Calculated properties

crystal & space group & theory & remark & result \\
\hline
Sn$_{8}$Be$_{7}$CrSb$_{16}$ & I$\bar{4}$ & r2SCAN & the magnetic order is undecided & maximum on-site magnetic moment 3.58 μ_B; magnetic polarization J 0.05 T; abs((N_↑ − N_↓)/(N_↑ + N_↓)) at E$_{F}$ 100 %; FM stabilisation energy against the most favourable competing order 2 meV per magnetic atom \\
In$_{7}$MnAs$_{8}$S$_{32}$ & I$\bar{4}$ & r2SCAN+rVV10 & the magnetic order is undecided & maximum on-site magnetic moment 3.55 μ_B; magnetic polarization J 0.04 T; FM stabilisation energy against the most favourable competing order 0.0 meV per magnetic atom \\
Ta$_{3}$MnBi$_{12}$O$_{28}$ & P1 & r2SCAN & the magnetic order is undecided & maximum on-site magnetic moment 2.50 μ_B; magnetic polarization J 0.04 T; FM stabilisation energy against the most favourable competing order 0.0 meV per magnetic atom \\
VHg$_{11}$Mg$_{4}$S$_{16}$ & Fmm2 & r2SCAN+rVV10 & the magnetic order is undecided & maximum on-site magnetic moment 2.16 μ_B; magnetic polarization J 0.00 T; FM stabilisation energy against the most favourable competing order -1 meV per magnetic atom \\
Mo$_{2}$VO$_{6}$ & P4$_{2}$/mnm & r2SCAN+rVV10 & - & maximum on-site magnetic moment 1.12 μ_B; magnetic polarization J 0.00 T; FM stabilisation energy against the most favourable competing order -20 meV per magnetic atom \\
UBa$_{3}$S$_{7}$ & Imm2 & r2SCAN & the magnetic order is undecided & maximum on-site magnetic moment 1.91 μ_B; magnetic polarization J 0.08 T \\
Ni$_{3}$ScSi$_{2}$ & C2/m & r2SCAN & the magnetic order is undecided & maximum on-site magnetic moment 0.18 μ_B; magnetic polarization J 0.04 T; abs((N_↑ − N_↓)/(N_↑ + N_↓)) at E$_{F}$ 6 %; FM stabilisation energy against the most favourable competing order 2 meV per magnetic atom \\
Y$_{4}$As$_{3}$ & R$\bar{3}$m & r2SCAN & - & maximum on-site magnetic moment 0.06 μ_B; magnetic polarization J 0.00 T; abs((N_↑ − N_↓)/(N_↑ + N_↓)) at E$_{F}$ 0.00 %; FM stabilisation energy against the most favourable competing order -6 meV per magnetic atom \\